| Compound | Space group | System | Method | N(E) within ~0.2 eV of EF [states/eV per atom] |
|---|---|---|---|---|
| Al3Ti2 (100) | I4/mmm | film thickness 8.3 Å | DFT (PBEsol) | 0.824 |